DFT results

Tl<sub>3</sub>Mg<sub>2</sub>SnCl<sub>9</sub> [P-3m1], 119Sn Mössbauer parameters; r2SCAN+rVV10; Sn isomer shift δ (vs. CaSnO<sub>3</sub> or SnO<sub>2</sub>): 4.42 mm/s; quadrupole splitting ΔE<sub>Q</sub> of Sn: 0.19 mm/s; electric field gradient (EFG) V<sub>zz</sub> at tin nuclei: -2.29 ×10²¹ V/m²; EFG asymmetry (Sn): 0.00
Ca<sub>2</sub>Ni<sub>12</sub>As<sub>7</sub> [P-6]; r²SCAN; minimum nickel–arsenic bond distance d<sub>min</sub>: 2.25 Å; minimum calcium–arsenic bond distance d<sub>min</sub>: 2.95 Å
U<sub>2</sub>PtAl<sub>3</sub> [P6<sub>3</sub>/mmc]; r²SCAN; small-sphere absorption in water over the 400–700 nm range: 14 μm²/μm³; small-sphere absorption in water over the 700–1350 nm range: 4.0 μm²/μm³
AgBi<sub>2</sub>SbO<sub>6</sub> [R3]; r2SCAN shifted to the HSE06 gap; RI at 589 nm (polarization ⊥ c): 2.37; refractive index along the c axis at 589 nm: 2.32
La<sub>2</sub>Pt<sub>4</sub>Ga<sub>3</sub>Bi [P-4m2]; r²SCAN; average volume per atom: 20.9 Å3/atom
RbTlBeBr4 [P21/m]; r2SCAN+rVV10; electric field gradient (EFG) V<sub>zz</sub> at rubidium nuclei: -2.46 ×10²¹ V/m²; EFG asymmetry (Rb): 0.57; Rb NQCC (absolute value): 7.96 MHz; highest nuclear quadrupole resonance frequency of rubidium: 4.19 MHz; electric field gradient (EFG) V<sub>zz</sub> at thallium nuclei: -1.18 ×10²¹ V/m²; EFG asymmetry (Tl): 0.83
HfVMn<sub>4</sub> [R3m]; r²SCAN; ε″ (interband, 0.5 eV): 48; ε″ (interband, 0.75 eV): 33; ε″ (interband, 1 eV): 29; ε″ (interband, 1.25 eV): 27; ε″ (interband, 1.5 eV): 26; ε″ (interband, 2 eV): 28
Mg<sub>4</sub>PtBi [C2/c]; r²SCAN; DOS at E<sub>F</sub> with SOC: 0.31 per eV per atom